Computed values

compound	symmetry	system	functional	remark	result
orthorhombic AgBa₄Ga₃	Pmm2	-	DFT (r2SCAN)	-	plasma energy 2.39 eV; RMS Fermi velocity 2.89 ×10⁵ m/s; ρ_0 × λ 26.8 ×10⁻¹⁶ Ω m²; minimum unscreened plasma frequency 1.37 eV; ω_p,max 3.26 eV; ρλ product along the best axis 15.3 ×10⁻¹⁶ Ω m²
monoclinic AmMoN₃	C2/c	-	DFT (r2SCAN)	-	Am 6d electron count per atom (filled states) 1.3; DOS-weighted average of E − E_F over occupied Am 6d states -3.90 eV; Am 5f electron count per atom (filled states) 6.3; DOS-weighted average of E − E_F over occupied Am 5f states -0.97 eV; Mo 4d electron count per atom (filled states) 3.8; DOS-weighted average of E − E_F over occupied Mo 4d states -4.95 eV
CaIr	P63/mmc	-	DFT (r2SCAN)	-	single-crystal elastic constant C11 115 GPa; single-crystal elastic constant C12 45.5 GPa; single-crystal elastic constant C13 44.0 GPa; single-crystal elastic constant C33 345 GPa; single-crystal elastic constant C44 22.0 GPa
monoclinic GeLa₂Pd₆	C2/m	-	DFT (r2SCAN)	-	volume per atom 19.0 Å³/atom
monoclinic Cu₂In₃La₃	C2/m	-	DFT (r2SCAN)	-	avg. Bader charge (La) 1.27 e; avg. Bader charge (Cu) -0.72 e; avg. Bader charge (In) -0.79 e
trigonal Ba₃Co₃O₁₄P₂Te	P321	-	r²SCAN+U	-	formation enthalpy -2.40 eV per atom
monoclinic Al₃GaPd₂Sc₂	Cm	-	DFT (r2SCAN)	-	N_3d(E_F) of Sc in states/(eV·Sc atom) 0.81; N_4d(E_F) of Pd in states/(eV·Pd atom) 0.13; N_4s(E_F) of Ga in states/(eV·Ga atom) 0.024; N_4p(E_F) of Ga in states/(eV·Ga atom) 0.28; N_3p(E_F) of Al in states/(eV·Al atom) 0.28
orthorhombic Ag₂AsBaTe₄	I222	-	r²SCAN+rVV10	-	As–Te nearest-neighbor distance 2.69 Å; Ag–Te nearest-neighbor distance 2.73 Å; Ba–Te nearest-neighbor distance 3.57 Å
tetragonal Ca₂PtRh₄Sb₃	P-4m2	121Sb Mössbauer spectrum	DFT (r2SCAN)	-	⟨δ⟩ relative to InSb 1.76 mm/s
La4Mg5Co2	P2/m	-	DFT (r2SCAN)	-	net magnetic moment μ 0.00 Bohr magnetons per atom
rhombohedral AgZn₁₆Zr₂	R3m	-	DFT (r2SCAN)	-	real dielectric function ε_1(633 nm) 3.6; Im(ε) at 633 nm 23
tetragonal In₃Pd₄Sc	I4/mmm	-	DFT (r2SCAN)	-	ε″ (interband, 0.5 eV) 45; ε″ (interband, 0.75 eV) 31; ε″ (interband, 1 eV) 26; ε″ (interband, 1.25 eV) 24; ε″ (interband, 1.5 eV) 19; ε″ (interband, 2 eV) 14
tetragonal Cu₃GaPt₄	P4/mmm	-	DFT (r2SCAN)	-	N_5d(E_F) of Pt in states/(eV·Pt atom) 0.13; N_3d(E_F) of Cu in states/(eV·Cu atom) 0.13; N_4s(E_F) of Ga in states/(eV·Ga atom) 0.032; N_4p(E_F) of Ga in states/(eV·Ga atom) 0.16
tetragonal B₆CoCr₉	I4/m	-	DFT (r2SCAN)	-	single-crystal elastic constant C16 17.6 GPa
tetragonal Cu₃Hf₂	I4/mmm	-	DFT (r2SCAN)	-	net magnetic moment μ 0.00 Bohr magnetons per atom
orthorhombic CsErSe₃Zn	Cmcm	-	r²SCAN+rVV10	-	B/G 1.50; longitudinal wave velocity 3.17 km/s; transverse elastic wave velocity v_t 1.88 km/s; v_m 2.08 km/s; θ_Debye 202 K; minimum lattice thermal conductivity 0.41 W/m-K
tetragonal AlTi₂V	P4/mmm	-	DFT (r2SCAN)	-	plasma energy 2.75 eV; RMS Fermi velocity 2.15 ×10⁵ m/s; ρ_0 × λ 15.9 ×10⁻¹⁶ Ω m²; minimum unscreened plasma frequency 2.28 eV; ω_p,max 2.96 eV; ρλ product along the best axis 14.3 ×10⁻¹⁶ Ω m²
monoclinic Cl₃GaPb	C2/m	-	r²SCAN+rVV10	-	volume per atom 29.1 Å³/atom
orthorhombic Ni₄RhY	Cmmm	-	DFT (r2SCAN)	-	real dielectric function ε_1(633 nm) -7.8; Im(ε) at 633 nm 24
orthorhombic BiIn	Immm	-	r²SCAN+rVV10	-	ε″ (interband, 0.5 eV) 22; ε″ (interband, 0.75 eV) 28; ε″ (interband, 1 eV) 34; ε″ (interband, 1.25 eV) 39; ε″ (interband, 1.5 eV) 48; ε″ (interband, 2 eV) 35
Ca2Ag2F7	C2/m	-	DFT (r2SCAN)	-	average Bader volume per Ag atom 19.4 Å³; average Bader volume per Ca atom 11.5 Å³; average Bader volume per F atom 14.5 Å³
orthorhombic F₈Na₂PbZn	Cmmm	-	DFT (r2SCAN)	-	volume per atom 14.1 Å³/atom
orthorhombic AuPb₄Rb₃	Pmmn	-	DFT (r2SCAN)	-	Rb 4p electron count per atom (filled states) 6.0; DOS-weighted average of E − E_VBM over occupied Rb 4p states -12.43 eV; Au 5d electron count per atom (filled states) 9.7; DOS-weighted average of E − E_VBM over occupied Au 5d states -3.92 eV; Pb 6s electron count per atom (filled states) 1.7; DOS-weighted average of E − E_VBM over occupied Pb 6s states -7.92 eV
Ti2Ta2In	I4/mmm	-	DFT (r2SCAN)	metallic, and in good metals electrons carry most of the heat	Wiedemann–Franz estimate of κ_e at T = 300 K 23 W/m-K; B/G 1.99; longitudinal wave velocity 4.68 km/s; transverse elastic wave velocity v_t 2.57 km/s; v_m 2.86 km/s; θ_Debye 324 K; minimum lattice thermal conductivity 0.79 W/m-K
tetragonal CaCoSn₃	I4mm	-	DFT (r2SCAN)	-	density of states at the Fermi energy including spin-orbit interaction 0.44 per eV per atom
monoclinic In₅Pt₂Y₄	P2/m	-	DFT (r2SCAN)	-	formation enthalpy -0.85 eV per atom
monoclinic Ca₂O₆VZr	P2₁/c	-	r²SCAN+U	-	Zr 4d electron count per atom (filled states) 1.9; DOS-weighted average of E − E_VBM over occupied Zr 4d states -4.38 eV; V 3d electron count per atom (filled states) 2.9; DOS-weighted average of E − E_VBM over occupied V 3d states -3.66 eV; O 2p electron count per atom (filled states) 5.1; DOS-weighted average of E − E_VBM over occupied O 2p states -3.39 eV
orthorhombic HgRuTh	Cmcm	-	DFT (r2SCAN)	-	volume per atom 22.6 Å³/atom
triclinic CoFO₄S	P-1	-	r²SCAN+U shifted to the HSE06 gap	-	calculated absorption threshold measured from the band-gap energy 0.22 eV; direct absorption onset at α = 10 μm⁻¹ 3.03 eV; α_dir(589 nm) 0.00 per μm; ideal solar cell efficiency η (thickness L = 0.5 μm, direct absorption) 6.8 %
tetragonal Ag₃Br₄	I4₁/amd	-	r²SCAN+rVV10	-	average interband ε₂ between 800 and 2500 nm 3.5
Cs2Li2SrBr6	C2/m	-	r²SCAN+rVV10	-	average Bader volume per Cs atom 41.7 Å³; average Bader volume per Li atom 4.1 Å³; average Bader volume per Sr atom 19.2 Å³; average Bader volume per Br atom 47.4 Å³
tetragonal AgTi₄Zn₅	P4/mmm	-	DFT (r2SCAN)	-	ρλ product along the least favorable axis 53.2 ×10⁻¹⁶ Ω m²